DFT results

MS-PBEl run on BaLaPd₂Sb₂ [P3̄m1, no. 164] finished: density of electronic states g(E) within roughly 0.2 eV on either side of the Fermi level = 0.347 states/eV per atom
r2SCAN+rVV10 run on VPt₂Pd [P4/mmm, no. 123], neutral palladium vacancy defect (Va(Pd)), 32 atoms per supercell, pure elements as reference finished: E_form = 1.8 eV
r2SCAN meta-GGA run on chalcopyrite AgAlS2 [I-42d], Sn substituting for Ag, 1 in 8 finished: length of lattice vector a = 5.860 Å, lattice constant c = 10.13 Å, mean dopant–neighbour distance over the 4 closest atoms = 2.786 Å, per-atom volume change ΔV/V0 = 2.382 %
HSE06 hybrid DFT run on PtCuZn₃(001) surface [C2/c, no. 15], film thickness 4.3 Å (remark: doubtful: it includes the strain energy of another functional's geometry) finished: surface energy γ = 1.0 J m⁻²
DFT-LDA run on MoBiF₆ [R3̄, no. 148] finished: maximum local spin moment = 2.859 μ_B
DFT (PBEsol) run on ordered Cs₀.₅K₀.₅PtO₂(010) surface [Amm2, no. 38], film thickness 5.1 Å finished: surface energy γ = 0.1 J m⁻²
r2SCAN meta-GGA run on ordered In₀.₅Ga₀.₅P [P1, no. 1], iron substitutional on gallium (FeGa) (site 1 of 2), 1 out of 8 finished: substitution energy E_sub = 1.5 eV
vdW-DF-cx run on PtAg₃ [Pm3̄m, no. 221], magnesium substitutional on silver (MgAg), 1 out of 24 finished: density of electronic states g(E) within roughly 0.4 eV on either side of the Fermi level = 0.291 states/eV per atom